With DFT (r2SCAN), we obtain for MnRhAl2 (P4/mmm) a total magnetic moment per atom of 0.00 Bohr magnetons per atom.
Calculations on YNi3Be2 (P6/mmm) with r²SCAN+rVV10 yield a V/N of 12.2 Å³/atom.
With DFT (r2SCAN), we obtain for MgTiRuSn (F-43m) a ΔHf of -0.34 eV atom⁻¹.
With DFT (r2SCAN), we obtain for Ta2B (I4/m) a calculated bandgap of 0.00 eV. In experiments on Ta2B (C16 (Al2Cu type), I4/mcm), the band gap is 0 eV (a metal, no gap).
Calculations on Rh2CdIn (Fm-3m) with phonons alone in r²SCAN, at 300 K yield an electron mean free path λ at 300 K (r2SCAN) of 43.5 nm.
Calculations on TiZnAl (Cmmm) with DFT (r2SCAN) yield a ΔHf of -0.38 eV atom⁻¹.
Calculations on Cs6HgSe4 (P63mc) with DFT (r2SCAN) yield a high-frequency dielectric constant of 4.10.
Calculations on Th3Al3Si (Imm2) with DFT (PBEsol) yield a total magnetic moment per atom of 0.00 Bohr magnetons per atom.
Calculations on SrNiPdAs2 (I4/mmm) with r²SCAN+rVV10 yield a mass per unit volume of 7.38 g/cm³, a formation energy ΔEcp relative to the most competing phases of -30 meV atom⁻¹, a cohesive energy per atom of 4.31 eV atom⁻¹ and an electronic DOS g(EF) of 0.45 per eV per atom.
With hybrid DFT (HSE06), we obtain for YOBr (R-3m) a calculated bandgap of 4.91 eV.
Calculations on ZrTc2 (Fd-3m) with DFT (PBEsol) yield a logarithmic average phonon frequency ω_log of 13.5 meV, a clean-limit London penetration depth of 61 nm, a superconducting coherence length in the clean limit of 8 nm, a superconducting gap variation over the Fermi surface of 30 % and an electron–phonon coupling constant times mean square phonon energy of 412 meV².
With DFT (r2SCAN), we obtain for Li2VO2 (P-3m1) a calculated bandgap of 2.41 eV.
Calculations on Ruddlesden–Popper Li2SrNb2O7 (I4/mmm) with an optimally tuned hybrid (PBE-based, with a spin-orbit correction) yield a calculated optimally tuned hybrid-functional separation between the lowest direct gap and the fundamental gap of 0.46 eV.
Calculations on Mn8Be3B6 (Cmmm) with DFT (r2SCAN) yield a mass per unit volume of 5.78 g/cm³, a formation energy ΔEcp relative to the most competing phases of 71 meV atom⁻¹, a cohesive energy per atom of 4.70 eV atom⁻¹ and an electronic DOS g(EF) of 0.35 per eV per atom.
With DFT (PBEsol), we obtain for LaYCd2In2 (P3m1) a ρ(300 K) for 8 nm × 8 nm wire of 64.4 μΩ·cm.
With r²SCAN+rVV10, we obtain for ReAlB (Cmcm) a V/N of 11.1 Å³/atom.